Calculated properties

[RPBE] Sb cluster with 3 atoms on Rh(111), lowest form found, unreacted with the surface (remark: the same calculation in r2SCAN+rVV10 missed its lab check): cluster binding energy per atom vs. separated adatoms on the surface (positive = bound) = -0.03 eV, detachment energy of one atom to an isolated adatom = -0.07 eV, mean adsorption energy per atom relative to free atoms (positive = exothermic) = 3.95 eV
[r²SCAN+rVV10] adsorbed indium cluster of 4 atoms on clean NiAl(110), lowest form found, unreacted with the surface (remark: this method missed its lab check): cluster binding energy per atom vs. separated adatoms on the surface (positive = bound) = 0.16 eV, detachment energy of one atom to an isolated adatom = 0.27 eV, mean adsorption energy per atom relative to free atoms (positive = exothermic) = 3.01 eV, fragmentation energy into adsorbed clusters of 2 and 2 atoms = 0.39 eV
[RPBE] 2-atom Nb cluster on bare C54-TiSi₂(001), lowest form found, including any reaction with the surface (remark: the same calculation in r2SCAN+rVV10 missed its lab check; may include a change of the surface itself; it reacts with the surface, and a lower structure may well be missing; the thin slab distorts; the surface is metastable, as it has a lower form): cluster binding energy per atom vs. separated adatoms on the surface (positive = bound) = -1.65 eV, energy per atom relative to the bulk metal = 0.18 eV, mean adsorption energy per atom relative to free atoms (positive = exothermic) = 6.21 eV
[r²SCAN+rVV10] a 6-atom Au cluster on bare InP(110), lowest form found, unreacted with the surface (remark: this method missed its lab check; rests on an intact structure that is metastable against reacting with the surface; the flat form isn't level): cluster binding energy per atom vs. separated adatoms on the surface (positive = bound) = 0.64 eV, energy per atom relative to the bulk metal = 0.56 eV, mean adsorption energy per atom relative to free atoms (positive = exothermic) = 3.26 eV, fragmentation energy into adsorbed clusters of 4 and 2 atoms = 0.41 eV, fragmentation energy into adsorbed clusters of 3 and 3 atoms = 0.62 eV
[r²SCAN+rVV10] Ni_6 cluster on 1L-MoTe₂, lowest form found, unreacted with the surface (remark: this method missed its lab check; an atom lies within the surface; includes the cost of raising sunken adatoms to the surface; rests on an intact structure that is metastable against reacting with the surface): cluster binding energy per atom vs. separated adatoms on the surface (positive = bound) = -0.62 eV, detachment energy of one atom to an isolated adatom = 0.01 eV
[GGA-PBEsol] graphene with an adsorbed Nb_2 cluster, lowest form found, unreacted with the surface (remark: the same calculation in r2SCAN+rVV10 missed its lab check): cluster binding energy per atom vs. separated adatoms on the surface (positive = bound) = 1.49 eV, detachment energy of one atom to an isolated adatom = 2.97 eV, energy per atom relative to the bulk metal = 4.22 eV
[r²SCAN+rVV10] Ta_6 adsorbed on pristine β-Si₃N₄(0001), lowest form found, unreacted with the surface (remark: this method missed its lab check; the intact adatom is only metastable; rests on an intact structure that is metastable against reacting with the surface; the surface is metastable, as it has a lower form; the flat form isn't level): cluster binding energy per atom vs. separated adatoms on the surface (positive = bound) = -1.01 eV
[r²SCAN+rVV10] 5-atom Ru cluster on hydroxylated monoclinic HfO₂(1̄11), with 2.3 terminal OH and 2.3 bridging OH per nm², lowest form found, unreacted with the surface (remark: this method missed its lab check; the intact adatom is only metastable; rests on an intact structure that is metastable against reacting with the surface): cluster binding energy per atom vs. separated adatoms on the surface (positive = bound) = 1.28 eV, detachment energy of one atom to an isolated adatom = 2.13 eV
[rev-vdW-DF2] In_6 on clean rutile TiO₂(110), lowest form found, unreacted with the surface (remark: the same calculation in r2SCAN+rVV10 missed its lab check; a larger cell may hold a lower, longer shape; a cluster fell apart in this method; depends on the slab's thickness; the flat form isn't level): cluster binding energy per atom vs. separated adatoms on the surface (positive = bound) = -0.53 eV, detachment energy of one atom to an isolated adatom = -0.85 eV, mean adsorption energy per atom relative to free atoms (positive = exothermic) = 2.15 eV
[r²SCAN+rVV10] a 2-atom Fe cluster on bare MgO(100), lowest form found, unreacted with the surface (remark: this method missed its lab check): cluster binding energy per atom vs. separated adatoms on the surface (positive = bound) = 0.25 eV, detachment energy of one atom to an isolated adatom = 0.50 eV, energy per atom relative to the bulk metal = 2.93 eV, mean adsorption energy per atom relative to free atoms (positive = exothermic) = 1.96 eV
[GGA-PBEsol] Zn_5 cluster on 1L-MoS₂, lowest form found, unreacted with the surface (remark: the same calculation in r2SCAN+rVV10 missed its lab check; a larger cell may hold a lower, longer shape): cluster binding energy per atom vs. separated adatoms on the surface (positive = bound) = 0.38 eV, detachment energy of one atom to an isolated adatom = 0.55 eV, energy per atom relative to the bulk metal = 1.05 eV, mean adsorption energy per atom relative to free atoms (positive = exothermic) = 0.54 eV, fragmentation energy into adsorbed clusters of 3 and 2 atoms = 0.70 eV
[RPBE] 3-atom Sn cluster on H-terminated Ru(0001), H in fcc sites at full monolayer coverage, lowest form found, unreacted with the surface (remark: the same calculation in r2SCAN+rVV10 missed its lab check; includes the adatoms' reaction with the surface's H; a cluster reacted with the surface in this method): cluster binding energy per atom vs. separated adatoms on the surface (positive = bound) = 0.00 eV, detachment energy of one atom to an isolated adatom = -0.03 eV
[rev-vdW-DF2] a 3-atom Re cluster on α-cristobalite SiO2(101) with 4.9 single silanols per nm², lowest form found, unreacted with the surface (remark: the same calculation in r2SCAN+rVV10 missed its lab check; may include a change of the surface itself; rests on an intact structure that is metastable against reacting with the surface; the flat form isn't level): cluster binding energy per atom vs. separated adatoms on the surface (positive = bound) = 2.98 eV, detachment energy of one atom to an isolated adatom = 4.26 eV, energy per atom relative to the bulk metal = 4.84 eV, mean adsorption energy per atom relative to free atoms (positive = exothermic) = 3.25 eV
[r²SCAN+rVV10] 4-atom Co cluster on clean Si(100), p(2×2) asymmetric-dimer reconstruction, lowest form found, unreacted with the surface (remark: this method missed its lab check; an atom lies within the surface; the intact adatom is only metastable; rests on an intact structure that is metastable against reacting with the surface; its magnetic state differs between methods; the flat form isn't level): cluster binding energy per atom vs. separated adatoms on the surface (positive = bound) = 0.49 eV, detachment energy of one atom to an isolated adatom = 1.59 eV
[RPBE] a 3-atom Pd cluster on bare cubic TaN(100), distorted, lowest form found, unreacted with the surface (remark: the same calculation in r2SCAN+rVV10 missed its lab check; a soft, vacancy-free slab, unlike the real crystal): cluster binding energy per atom vs. separated adatoms on the surface (positive = bound) = 0.24 eV, detachment energy of one atom to an isolated adatom = 0.35 eV, mean adsorption energy per atom relative to free atoms (positive = exothermic) = 2.64 eV
[r²SCAN+rVV10] Sb cluster with 2 atoms on Al(111), lowest form found, unreacted with the surface (remark: this method missed its lab check): cluster binding energy per atom vs. separated adatoms on the surface (positive = bound) = -0.16 eV, detachment energy of one atom to an isolated adatom = -0.32 eV, mean adsorption energy per atom relative to free atoms (positive = exothermic) = 3.10 eV